## elementary step MoOBr₂* + * → MoOBr* + Br* on Mo(111)
optB88-vdW//rev-vdW-DF2 results
remark: the same calculation in rev-vdW-DF2 missed its lab check; the saddle has no imaginary mode on a rigid slab
reaction barrier measured from the adsorbed reactant: 0.15 eV

## the reaction Rh(PF3)2* → Rh(PF3)* + PF3* on Rh(111)
optB88-vdW//rev-vdW-DF2 results
remark: the same calculation in rev-vdW-DF2 missed its lab check; an earlier saddle may be higher
reaction barrier measured from the adsorbed reactant: 0.05 eV

## splitting of chemisorbed Ru(CO) into a ruthenium adatom and adsorbed CO on Ru(0001)
r2SCAN+rVV10//rev-vdW-DF2 results
remark: the same calculation in rev-vdW-DF2 missed its lab check
reaction barrier measured from the adsorbed reactant: 0.27 eV

## the reaction CH2C* → CH2* + C* on Al-terminated γ-TiAl(110)
rev-vdW-DF2 results
remark: this method missed its lab check
reaction barrier measured from the adsorbed reactant: 1.35 eV

## decomposition of surface-bound CHNCH to surface-bound HCN and CH on silicon-terminated CoSi₂(111)
rev-vdW-DF2 results
remark: this method missed its lab check
reaction barrier measured from the adsorbed reactant: 1.04 eV

## the reaction SiCl2N(CH3)2* → SiClN(CH3)2* + Cl* on Si-terminated C49-TiSi2(021) (axes a < c < b)
RPBE//rev-vdW-DF2 results
remark: the barrier may be too low, as DFT didn't follow the whole path
reaction barrier measured from the adsorbed reactant: 0.44 eV

## elementary step N₂O* + * → N₂* + O* on Cu(111)
r2SCAN+rVV10//rev-vdW-DF2 results
remark: the same calculation in rev-vdW-DF2 missed its lab check; the saddle is mainly another motion than the bond's breaking
reaction barrier measured from the adsorbed reactant: 0.14 eV
E_TS − E(gas-phase reactant): -0.09 eV

## transformation of surface-bound Ta(NH₂)I into surface-bound Ta(HI)(NH) on the nitrogen-terminated (101̄1) face of epsilon-TaN
optB88-vdW//rev-vdW-DF2 results
remark: the same calculation in rev-vdW-DF2 missed its lab check
reaction barrier measured from the adsorbed reactant: 2.44 eV